Calculated properties

We ran transition-state theory on optB88-vdW//r2SCAN+rVV10 on the reaction Ru(EtCp)2 → C14H17Ru* + H* (by C-H scission; Ru(EtCp)2 = bis(ethylcyclopentadienyl)ruthenium) at a full inhibitor layer of (tert-butyl)(dimethylamino)dimethylsilane (bound by SiMe2(tBu)(NMe2) → SiC8H20N* + ½ H2; 1.9 per nm²), less one molecule per cell, on bare Ru(0001) (1.57 nm² cell, gas at 10 Pa) (remark: not checked against measurements; an unconfirmed saddle; the inhibitors move aside, over an unknown barrier; with estimated vibrations) and found that its Arrhenius activation energy referenced to the adsorbed state at 250 °C is 0.38 eV, its lg(k/s⁻¹) for the reaction starting from the adsorbed state, 250 °C is 9.5, its log10 kr (reverse reaction, kr in s⁻¹) at 250 °C is 6.4 and its decadic logarithm of the reaction probability per incident molecule at 250 °C is 0.0.
When bis(cyclopentadienyl)nickel adsorbed on a full inhibitor layer of (dimethylamino)trimethylsilane (bound by SiMe3(NMe2) + H* → SiC3H9* + C2H7N; 0.7 per nm²) on SiOCH model surface of methylated a-SiO2 (2.8 Si-CH3/nm², 1.4 OH/nm²) (1.45 nm² supercell) is calculated with r2SCAN+rVV10 (remark: one patch of a glass that a learned potential made; the slab may have a lower form), the nearest-neighbour distance from the molecule's H to surface O is 2.41 Å, the precursor Ni height above the top non-hydrogen atom of the undisturbed layer is 0.3 Å and the net Bader charge of the adsorbed molecule is 0.01 e.
When the reaction Ru(EtCp)2 → C14H17Ru* + H* (by C-H scission; Ru(EtCp)2 = bis(ethylcyclopentadienyl)ruthenium) at a full inhibitor layer of octylphosphonic acid (bound by OctPO3H2 → PC8H18O3* + ½ H2; 5.4 per nm²) on bare Cu(111) (1.48 nm² cell) is calculated with r2SCAN+rVV10 (remark: not checked against measurements; a surface atom is drawn up, over an unknown barrier; from a constrained structure, not a true saddle; the inhibitors move aside, over an unknown barrier), the ETS relative to the separated reactants is 6.40 eV, the energy barrier with respect to the adsorbed state is 6.89 eV and the ETS(inhibited) − ETS(uninhibited), each at its best site is 6.44 eV.
We ran HSE06-D3(BJ)//r2SCAN+rVV10 on the reaction SiMe3(NEt2) → SiMe3* + NEt2* (with one of the surface's OH pulled off it and onto the Si, so that the unit has no bond to the surface; SiMe3(NEt2) = (diethylamino)trimethylsilane) on amorphous HfO2 with 6.7 OH per 100 Å² of surface (1.19 nm² supercell) (remark: r2SCAN+rVV10 missed its lab check on barriers; one patch of a glass that a learned potential made) and found that its energy barrier with respect to the adsorbed state is 1.61 eV and its ETS relative to the separated reactants is 0.37 eV.
When the reaction C6H9* + H2 → BuCCH + H* at a full inhibitor layer of 1-hexyne (bound by BuCCH → C6H9* + ½ H2; 5.6 per nm²) on clean TiN(100) (A = 1.78 nm², P = 10 Pa) is calculated with transition-state theory on r2SCAN+rVV10 (remark: this method missed its lab check on layers' densities and losses; may be too slow, as its settled product isn't used), the Arrhenius activation energy referenced to the adsorbed state at 250 °C is 0.55 eV, the lg(A/s⁻¹) for the forward reaction of the adsorbed reactant, T = 250 °C is 12.1, the lg(k/s⁻¹) for the reaction starting from the adsorbed state, 250 °C is 6.8, the log10 kr (reverse reaction, kr in s⁻¹) at 250 °C is 11.9, the EA (Arrhenius) for volatile product desorption at 250 °C is 1.34 eV and the log10 of the pre-exponential of the product desorption step in s⁻¹ at 250 °C is 18.4.
We ran r2SCAN+rVV10 on H2O adsorbed on a full inhibitor layer of CF3COOH (bound by CF3COOH → C2OF3* + O* + ½ H2; 3.4 per nm²) on clean (110) surface of tungsten (1.48 nm² supercell) and found that its nearest-neighbour distance from the molecule's O to surface W is 2.32 Å, its nearest-neighbour distance from the molecule's H to surface O is 2.01 Å and its net Bader charge of the adsorbed molecule is 0.06 e.
We ran RPBE//r2SCAN+rVV10 on H2 adsorbed on disordered RuO2 layer on Ru(0001), with 3.8 OH per nm² (a model of ruthenium's native oxide), carrying the product of WF6 → WF5* + F* (with further changes of bonds) (1.57 nm² supercell) (remark: not checked against measurements; its electronic state is in doubt; one patch of a glass that a learned potential made; the precursor's own reaction is doubtful) and found that its adsorption energy for molecular (undissociated) adsorption, negative if favourable is 0.10 eV.